Formula & Functional & Work of separation [J/m²] & Shortest distance across [Å] & Interface dipole [eV] \\
\hline
P3221 CaIr2P2(0001) on F-43m BP(111)B & r²SCAN+rVV10 & 2.42 & 2.21 & -1.31 \\